Simulation summary

Task: estimate the HSE06 hybrid DFT result for Pd on Si's site in amorphous Si2N2O (remark: this method missed its lab check in oxides; a learned potential made the glass; only 3 of 6 sites gave a value).
Answer: standard deviation over sites of the vertical level above valence band (charge 0 to +1) 0.30 eV

Task: estimate the r2SCAN with spin–orbit coupling result for electrons in Ca2AuN (Cmcm) (remark: The undoped crystal's own electrons and holes change the coefficient by 10 μV/K or more up to 10²⁰ per cm³ at 300 K, up to 10²⁰ at 600 K and up to 10²¹ at 900 K, and the second set's often at heavier doping and lower temperature too. Those values, of which some even have their sign reversed, hang on the overlap, and on giving electrons and holes the same relaxation time. r2SCAN can close a real gap. HSE06 gives these bands no gap).
Answer: Seebeck coefficient at 600 K (doping 1e+19 per cm³) -1 μV/K

Task: estimate the r2SCAN with spin–orbit coupling result for Sr2MnSnO6 (P4/mmm, tetragonal).
Answer: orbital moments (spins along c, Mn) -0.017 μB and orbital moments (spins along a, Mn) -0.016 μB

Task: estimate the r2SCAN meta-GGA result for the 193Ir Mössbauer spectrum of BaIr (P6_3/mmc, hexagonal).
Answer: quadrupole splitting (Ir) 2.01 mm/s, field gradient Vzz (Ir) 13.1 ×10²¹ V/m² and field gradient's asymmetry (Ir) 0.00

Task: estimate the r2SCAN meta-GGA result for Nb2Se3/SiGe (001).
Answer: interface energy 0.80 J/m²

Task: estimate the r2SCAN meta-GGA result for YMnFeP2 (I-4m2, tetragonal) (remark: With all its spins parallel, the crystal lies 11 meV per spin above this order in r2SCAN, which is far less than in the model. So its spins don't follow the model, and none of these values can be relied on).
Answer: Curie Weiss temperature -337 K

Q: What does DD-RSH-CAM give for interstitial B in Tl3BS3 (P21/m) (remark: further charges may be stable)?
A: The transition level above valence band (+3/+1) is 1.06 eV, the transition level below conduction band (+3/+1) is 0.89 eV, the transition level above valence band (+1/0) is 1.35 eV, the transition level below conduction band (+1/0) is 0.60 eV, the transition level above valence band (0/-1) is 1.50 eV and the transition level below conduction band (0/-1) is 0.45 eV.

Task: estimate the r2SCAN with spin–orbit coupling result for Au2MnGe (Pmma).
Answer: orbital moments (spins along b, Mn) -0.009 μB, orbital moments (spins along b, Ge) 0.003 μB, orbital moments (spins along c, Mn) -0.010 μB and orbital moments (spins along c, Ge) 0.003 μB

Task: estimate the r2SCAN+rVV10 result for La4CoBr5 (C2/m).
Answer: formation energy -1.6 eV per atom

Q: What does r2SCAN+rVV10 give for hexagonal Zr5Al3C (0001) deposited on cubic TmAu (111) (remark: the work of separation and contact potential missed their lab checks)?
A: The work of separation is 3.15 J/m² and the contact potential is -0.51 eV.

Task: estimate the r2SCAN meta-GGA result for Ba5Si2Bi (I4/mcm, tetragonal).
Answer: energy above hull 0.0 meV/atom, cohesive energy 3.43 eV/atom, density 4.97 g/cm³ and formation energy with spin-orbit coupling -0.702 eV/atom

Task: estimate the r2SCAN meta-GGA result for the 197Au Mössbauer spectrum of Sc5Ni4Au (P4/mmm, tetragonal).
Answer: quadrupole splitting (Au) -0.69 mm/s, field gradient Vzz (Au) -6.54 ×10²¹ V/m² and field gradient's asymmetry (Au) 0.00